Calculated properties

Calculations on chalcopyrite MgSiN₂ with HSE06+BSE yield a refractive index at 589 nm with excitons of 2.175.
With BEEF-vdW, we obtain for FrPtH [Cmcm] (remark: doubtful) a hole mass (harmonic mean over directions) of 0.875 m_e.
With HSE06, we obtain for monoclinic Mg₂ZnC₃N₆ [C2/m] (at 16 GPa) a volume of 9 Å³ per atom.
Calculations on rhombohedral YCrF₆ [R-3] (-4.5% biaxial strain in the (0001) plane, other dimensions held) with PBEsol yield a net moment of 0.4 μB per atom.
With DD-RSH-CAM, we obtain for hexagonal MoN₂ [P-6m2] (at 16 GPa) a computed smallest direct gap of 1.763 eV.
Calculations on orthorhombic Ba₄AsBr₅ [Immm] with PBEsol (remark: doubtful) yield a hole mass (harmonic mean over directions) of 2.274 m_e.
Calculations on monoclinic CaZrHf₂O₇ [C2] (-1% biaxial strain in the (001) plane) with HSE06 yield a lattice constant a of 6.748 Å, a lattice constant b of 9.176 Å, a lattice constant c of 5.510 Å, a density of 5.920 g/cm³, a mean distance to the nearest neighbour of 1.996 Å and a shortest distance from O to its first shell of neighbours of 1.937 Å.
With mBEEF, we obtain for tetragonal ZrGeSb [P4/nmm] a computed band gap of 0.0 eV.